Computed values

r2SCAN predicts that Al on Si's site with added H near the interface of nitrided SiO2 on the polar faces of 4H-SiC (Si-face 4H-SiC(0001)/nitrided SiO2 interface 1, 0.5 Å on the 4H-SiC side) (remark: one site in one model; its depth differs with its charge; not checked against measurements) has a binding energy (bound if positive) versus interstitial H at a depth of 4.9 Å in 4H-SiC, Fermi energy at the VBM of 4H-SiC of 2.91 eV and a dissociation energy to interstitial H 4.9 Å inside the 4H-SiC, Fermi level at the middle of the 4H-SiC band gap of 2.91 eV.